DFT results

ZrSn2O6 in P-31m by PET-MAD-S 1.6 (machine-learned potential) → modulus of rigidity (Hill average) 99.34 GPa, E_VRH 255.0 GPa, elastic stiffness c11 350.7 GPa, elastic stiffness c12 163.4 GPa, elastic stiffness c13 141.9 GPa, elastic stiffness c33 226.0 GPa
SrCaBiSbO₆ in R3, rhombohedral by DFT (PBEsol) → modulus of rigidity (Hill average) 55.39 GPa, E_VRH 144.6 GPa, elastic stiffness c11 225.8 GPa, elastic stiffness c12 104.2 GPa, elastic stiffness c13 75.16 GPa, elastic stiffness c33 173.1 GPa
AlInGaBAs₄ in Pm, monoclinic by PBEsol+D4 → modulus of rigidity (Hill average) 43.48 GPa, E_VRH 109.9 GPa, largest normal-mode wavenumber at the simulation cell's Brillouin-zone center 574.5 1/cm, enthalpy of mixing ΔH_mix from the Pmm2 end members In₂GaBAs₄ and Al₂GaBAs₄ 2.727 meV atom⁻¹, Poisson's ratio (Voigt–Reuss–Hill average) 0.264, hardness (Vickers, empirical estimate) 6.565 GPa
Ba₂Ag in R3̄m, rhombohedral by PET-OMAD-S (machine-learned potential) → modulus of rigidity (Hill average) 5.68 GPa, E_VRH 14.29 GPa, elastic stiffness c11 14.85 GPa, elastic stiffness c12 7.44 GPa, elastic stiffness c13 7.17 GPa, elastic stiffness c33 15.34 GPa
Rb₂In₂PbSn in P4mm, tetragonal by DFT (PBEsol) → modulus of rigidity (Hill average) 9.23 GPa, E_VRH 23.75 GPa, elastic stiffness c11 34.99 GPa, elastic stiffness c12 20.70 GPa, elastic stiffness c13 9.79 GPa, elastic stiffness c33 23.73 GPa
HgZn₄S₃Se₂ in R3m, rhombohedral by PET-OMAD-S (machine-learned potential) → modulus of rigidity (Hill average) 26.39 GPa, E_VRH 69.77 GPa, elastic stiffness c11 98.92 GPa, elastic stiffness c12 49.28 GPa, elastic stiffness c13 41.34 GPa, elastic stiffness c33 128.2 GPa
A15 Ta₃Au by PET-OMAD-S (machine-learned potential) → modulus of rigidity (Hill average) 67.88 GPa, E_VRH 182.5 GPa, elastic stiffness c11 357.2 GPa, elastic stiffness c12 113.6 GPa, elastic stiffness c44 44.92 GPa, Poisson's ratio (Voigt–Reuss–Hill average) 0.344
InGa4PSb4 in R3m by PET-OMat-S (machine-learned potential) → modulus of rigidity (Hill average) 24.91 GPa, E_VRH 63.01 GPa, elastic stiffness c11 78.87 GPa, elastic stiffness c12 28.14 GPa, elastic stiffness c13 23.93 GPa, elastic stiffness c33 92.55 GPa
PtAg₅ in Cmmm, orthorhombic by EAM (force field) → modulus of rigidity (Hill average) 38.28 GPa, E_VRH 103.7 GPa, Poisson's ratio (Voigt–Reuss–Hill average) 0.355, polycrystalline longitudinal elastic wave velocity vl 3.693 km s⁻¹, polycrystalline transverse sound velocity 1.751 km s⁻¹, θD from elastic constants 231.4 K
RbHgInF₆ in P312, trigonal by DFT (PBEsol) → modulus of rigidity (Hill average) 9.12 GPa, E_VRH 24.50 GPa, elastic stiffness c11 54.68 GPa, elastic stiffness c12 37.57 GPa, elastic stiffness c13 17.23 GPa
Ti₃Co₂Cu₃ in P6̄2m, hexagonal by PET-OMat-S (machine-learned potential) → modulus of rigidity (Hill average) 51.28 GPa, E_VRH 137.2 GPa, elastic stiffness c11 223.1 GPa, elastic stiffness c12 101.5 GPa, elastic stiffness c13 109.6 GPa, elastic stiffness c33 182.6 GPa
Mg2ScZn6 in P6/mmm by SevenNet-l3i5 (machine-learned potential) → modulus of rigidity (Hill average) 18.44 GPa, E_VRH 50.31 GPa, elastic stiffness c11 107.0 GPa, elastic stiffness c12 62.86 GPa, elastic stiffness c13 38.01 GPa, elastic stiffness c33 80.02 GPa
NaAgIn₂S₂Te₂ in C2, monoclinic by MACE-MPA-0+D3(BJ) (machine-learned potential) → modulus of rigidity (Hill average) 9.55 GPa, E_VRH 25.70 GPa, Poisson's ratio (Voigt–Reuss–Hill average) 0.345, polycrystalline longitudinal elastic wave velocity vl 2.870 km s⁻¹, polycrystalline transverse sound velocity 1.396 km s⁻¹, θD from elastic constants 152.4 K
LaSbO₄ in C2/c, monoclinic by MACE-MPA-0+D3(BJ) (machine-learned potential) → modulus of rigidity (Hill average) 63.17 GPa, E_VRH 163.5 GPa, Poisson's ratio (Voigt–Reuss–Hill average) 0.294, polycrystalline longitudinal elastic wave velocity vl 5.805 km s⁻¹, polycrystalline transverse sound velocity 3.137 km s⁻¹, θD from elastic constants 432.5 K
Zr₆Ti₄ZnAg in I4/mmm, tetragonal by PET-MAD-S 1.6 (machine-learned potential) → modulus of rigidity (Hill average) 27.26 GPa, E_VRH 74.10 GPa, elastic stiffness c11 108.3 GPa, elastic stiffness c12 73.94 GPa, elastic stiffness c13 81.33 GPa, elastic stiffness c33 100.0 GPa
antiperovskite Sc₃InC in Pm3̄m, cubic by PET-OMAD-S (machine-learned potential) → modulus of rigidity (Hill average) 80.35 GPa, E_VRH 189.9 GPa, elastic stiffness c11 212.2 GPa, elastic stiffness c12 43.02 GPa, elastic stiffness c44 77.66 GPa, largest normal-mode wavenumber at the simulation cell's Brillouin-zone center 528.5 1/cm
Sr₅MgO₆ in C2/m, monoclinic by PET-MAD-S 1.6 (machine-learned potential) → modulus of rigidity (Hill average) 57.46 GPa, E_VRH 143.7 GPa, Poisson's ratio (Voigt–Reuss–Hill average) 0.250, polycrystalline longitudinal elastic wave velocity vl 5.958 km s⁻¹, polycrystalline transverse sound velocity 3.438 km s⁻¹, θD from elastic constants 452.0 K
CsMgInBr₂Cl₄ in C2, monoclinic by PET-OMat-S (machine-learned potential) → modulus of rigidity (Hill average) 5.36 GPa, E_VRH 14.27 GPa, Poisson's ratio (Voigt–Reuss–Hill average) 0.330, polycrystalline longitudinal elastic wave velocity vl 2.654 km s⁻¹, polycrystalline transverse sound velocity 1.336 km s⁻¹, θD from elastic constants 136.1 K
Ta₄ZnC₂P in P6̄m2, hexagonal by MACE-MPA-0 (machine-learned potential) → modulus of rigidity (Hill average) 120.8 GPa, E_VRH 307.7 GPa, elastic stiffness c11 401.3 GPa, elastic stiffness c12 144.4 GPa, elastic stiffness c13 163.7 GPa, elastic stiffness c33 305.1 GPa
AlN in Fm-3m by DFT (PBEsol) → modulus of rigidity (Hill average) 227.0 GPa, E_VRH 528.6 GPa, elastic stiffness c11 452.7 GPa, elastic stiffness c12 167.3 GPa, elastic stiffness c44 309.8 GPa, Poisson's ratio (Voigt–Reuss–Hill average) 0.164 [measured: AlN (P63mc): shear modulus = 131 GPa (ceramic, average over several tests, plate impact tests), Young's modulus = 345 GPa (298 K), Poisson's ratio = 0.25 (ceramic, 298 K)]
CdAlBiS in R3m, rhombohedral by DFT-LDA → modulus of rigidity (Hill average) 20.67 GPa, E_VRH 54.87 GPa, elastic stiffness c11 85.73 GPa, elastic stiffness c12 39.48 GPa, elastic stiffness c13 32.46 GPa, elastic stiffness c33 95.85 GPa
Sc2HfO5 in C2/c by SevenNet-0 (machine-learned potential) → modulus of rigidity (Hill average) 67.19 GPa, E_VRH 176.6 GPa, Poisson's ratio (Voigt–Reuss–Hill average) 0.314, polycrystalline longitudinal elastic wave velocity vl 6.571 km s⁻¹, polycrystalline transverse sound velocity 3.419 km s⁻¹, θD from elastic constants 489.8 K
Cu₂HgPbSe₄ in I4̄2m, tetragonal by PET-OMat-S (machine-learned potential) → modulus of rigidity (Hill average) 16.41 GPa, E_VRH 44.35 GPa, elastic stiffness c11 63.12 GPa, elastic stiffness c12 42.35 GPa, elastic stiffness c13 43.70 GPa, elastic stiffness c33 61.90 GPa
SrN3Cl in P21/m by B3LYP+SOC → modulus of rigidity (Hill average) 20.12 GPa, E_VRH 51.49 GPa, largest normal-mode wavenumber at the simulation cell's Brillouin-zone center 2154 1/cm, Poisson's ratio (Voigt–Reuss–Hill average) 0.279, polycrystalline longitudinal elastic wave velocity vl 4.628 km s⁻¹, polycrystalline transverse sound velocity 2.561 km s⁻¹
AuCoS2 in R-3m by PET-OMat-S+D3(BJ) (machine-learned potential) → modulus of rigidity (Hill average) 41.97 GPa, E_VRH 111.5 GPa, largest normal-mode wavenumber at the simulation cell's Brillouin-zone center 426.9 1/cm, Poisson's ratio (Voigt–Reuss–Hill average) 0.329, polycrystalline longitudinal elastic wave velocity vl 4.506 km s⁻¹, polycrystalline transverse sound velocity 2.275 km s⁻¹
EuMg6In2 in P4/mmm by PET-OMat-S (machine-learned potential) → modulus of rigidity (Hill average) 16.24 GPa, E_VRH 42.08 GPa, elastic stiffness c11 46.12 GPa, elastic stiffness c12 26.52 GPa, elastic stiffness c13 28.20 GPa, elastic stiffness c33 50.82 GPa
RbKCd2As2 in P4mm by DFT (PBEsol) → modulus of rigidity (Hill average) 15.95 GPa, E_VRH 39.98 GPa, elastic stiffness c11 66.09 GPa, elastic stiffness c12 11.92 GPa, elastic stiffness c13 15.04 GPa, elastic stiffness c33 35.39 GPa
Mg₃CdO₄ in Pmmm, orthorhombic by DFT (PBEsol) → modulus of rigidity (Hill average) 91.87 GPa, E_VRH 230.2 GPa, Poisson's ratio (Voigt–Reuss–Hill average) 0.253, polycrystalline longitudinal elastic wave velocity vl 7.480 km s⁻¹, polycrystalline transverse sound velocity 4.303 km s⁻¹
KOsF₆ in R3̄m, rhombohedral by DFT (PBEsol) → modulus of rigidity (Hill average) 5.37 GPa, E_VRH 14.49 GPa, elastic stiffness c11 24.69 GPa, elastic stiffness c12 16.97 GPa, elastic stiffness c13 8.27 GPa, elastic stiffness c33 27.34 GPa
AgRhS2 in R-3m by SevenNet-l3i5 (machine-learned potential) → modulus of rigidity (Hill average) 11.22 GPa, E_VRH 32.14 GPa, elastic stiffness c11 93.43 GPa, elastic stiffness c12 54.47 GPa, elastic stiffness c13 68.58 GPa, elastic stiffness c33 191.1 GPa
Sn₃Ge₂CPb₂ in R3m, rhombohedral by PET-MAD-S 1.6 (machine-learned potential) → modulus of rigidity (Hill average) 15.14 GPa, E_VRH 40.77 GPa, elastic stiffness c11 64.46 GPa, elastic stiffness c12 32.49 GPa, elastic stiffness c13 30.94 GPa, elastic stiffness c33 84.58 GPa
BaSrSn₂Se₆ in Amm2, orthorhombic by MACE-MPA-0 (machine-learned potential) → modulus of rigidity (Hill average) 12.71 GPa, E_VRH 34.88 GPa, Poisson's ratio (Voigt–Reuss–Hill average) 0.372, polycrystalline longitudinal elastic wave velocity vl 3.333 km s⁻¹, polycrystalline transverse sound velocity 1.503 km s⁻¹, θD from elastic constants 166.9 K